Computed values

compound	symmetry	system	method	theoretical VBM–CBM gap [eV]
trigonal Cd1 O8 Zn7	P3m1	-	B1WC	1.53
cubic Sb1 Ti1	P2_13	constrained to the ZrSb lattice	HSE06	0.00
Pb3STe2	Immm	-	AM05	0.49
monoclinic Mo3 Se8 W1	Pm	-	r²SCANh	1.60
C46H26Br6N8O12	P-1	-	LDA	1.26
hexagonal Ca1 Sc2 Zn6	P6/mmm	-	r2SCAN	0.00
trigonal Al1 Ga7 S3 Se5	P3m1	1 GPa	PBEsol+D3(BJ)	1.10
tetragonal La1 O1 S2 Sc1	P4/nmm	-	revPBE0	1.86